At the r2SCAN+rVV10 level, a single W adatom on Zn(0001) shows a distance to the nearest Zn atom (at its lowest site) of 2.37 Å, a height above the clean surface's outermost atom (at its lowest site) of 1.53 Å, a Bader charge (at its lowest site) of 0.03 e and a magnitude of its Hirshfeld spin moment (at its lowest site) of 1.76 μB.